Within transition-state theory with Eckart tunneling on ωB97M-V//ωB97X-D3(BJ), the bimolecular gas-phase exchange BBr3 + SiCl4 → BBr2Cl + SiBrCl3 (remark: not checked against measurements) is found to have a decadic logarithm of the fraction of reactive collisions in the infinite-pressure limit at 100 °C of -24.0, a decadic logarithm of the fraction of reactive collisions in the infinite-pressure limit at 200 °C of -20.0, a decadic logarithm of the fraction of reactive collisions in the infinite-pressure limit at 300 °C of -17.5 and a decadic logarithm of the fraction of reactive collisions in the infinite-pressure limit at 400 °C of -15.6.
HfH(CH3O)3 + H2 → HfH2(CH3O)2 + CH3OH (gas-phase protonolysis) was studied in transition-state theory with Eckart tunneling on ωB97M-V//ωB97X-D3(BJ) (remark: this method missed its lab check on rates), where its decadic logarithm of the fraction of reactive collisions in the infinite-pressure limit at 100 °C equals -22.4, its decadic logarithm of the fraction of reactive collisions in the infinite-pressure limit at 200 °C equals -18.1, its decadic logarithm of the fraction of reactive collisions in the infinite-pressure limit at 300 °C equals -15.5 and its decadic logarithm of the fraction of reactive collisions in the infinite-pressure limit at 400 °C equals -13.6.